Calculated properties

1. β-Si3N4(10-10) (NH2: 4.5 nm⁻², NH: 4.5 nm⁻²), band of the antisymmetric N-H stretch of NH2 bonded to Si (2 modes per cell) at the reacting site after the step N-H* + HfCl4 → N-HfCl3* + HCl, slab model with a cell area of 1.3 nm²: r²SCAN+rVV10 (remark: such values missed their lab check in r2SCAN+rVV10; the product may have lower forms) lowest harmonic normal-mode frequency within the band 3607 cm⁻¹, harmonic wave number of the uppermost mode in the band 3611 cm⁻¹
2. cubic diamond (C), vacancy-Si pair (V_C–Si_C), charge -1, spin 1/2, about C2h symmetry, nucleus: C with 4 C at 1.53 to 1.55 Å, 2.47 Å from the atom with the most spin, mean of 4 alike: PBEsol on HSE06 geometries carbon-13 contact hyperfine coupling 5.10 MHz, ¹³C anisotropic hyperfine parameter b (A∥ = a + 2b) 1.89 MHz, net spin within the atom's Voronoi cell 0.012 electrons